With RPBE-D3//r2SCAN+rVV10, we obtain for EtSH adsorbed on β-Si3N4(0001) with 6.0 OH and 6.0 NH per nm² (associative (non-dissociative) adsorption at 0.67 nm⁻²) (remark: not checked against measurements; the surface is metastable, as it has a lower form) an adsorption energy (negative if bound) of -0.48 eV.